Calculated properties

With r²SCAN, we obtain for a single oxygen vacancy flanked by 2 N that substitute for 2 O, near the interface of amorphous Al2O3 on amorphous InGaZnO4 (d_int = 6.4 Å (in a-InGaZnO4, from interface #1)) (remark: one site in one model; a metastable level in HSE06; the glass itself may hold the carrier; includes a wider rearrangement of the stack; an unsure charge correction; the same calculation in HSE06 missed its lab check) a (+3/+2) charge transition level above the a-InGaZnO4 VBM of 1.41 eV.
Calculations on an O vacancy with added NH near the interface of amorphous SiO2 on amorphous InGaZnO4 (0.7 Å into the amorphous InGaZnO4 from interface 2) with HSE (remark: one site in one model; a metastable level; the passivant doesn't stay bonded at the defect; this method missed its lab check) yield a (+1/0) charge transition level above the a-InGaZnO4 VBM of 1.12 eV.
With HSE, we obtain for near-interface Zn_Hf in an a-HfO2/a-InGaZnO4 stack (layer: amorphous HfO2, distance from interface 2: 1.3 Å, bonded atoms: 6 O) (remark: one site in one model; includes a wider rearrangement of the stack; involves a charge at which the stack's own anions bond to each other; this method missed its lab check) a (+2/0) charge transition level above the a-InGaZnO4 VBM of 1.65 eV, a (+2/0) charge transition level below the CBM of amorphous InGaZnO4 of 0.97 eV, a (+2/0) charge transition level above the a-HfO2 VBM of 1.15 eV, a (+2/0) charge transition level below the CBM of amorphous HfO2 of 4.40 eV, a (0/-2) charge transition level above the a-InGaZnO4 VBM of 2.12 eV and a (0/-2) charge transition level below the CBM of amorphous InGaZnO4 of 0.50 eV.